{"compound": "Ti4Au2SiC2", "space_group": "P63/mmc", "method": "r2SCAN", "shear modulus [GPa]": 82, "Young's modulus [GPa]": 212}
{"compound": "Na2USiO6", "space_group": "P-1", "method": "r2SCAN", "energy of formation [eV/atom]": -2.87}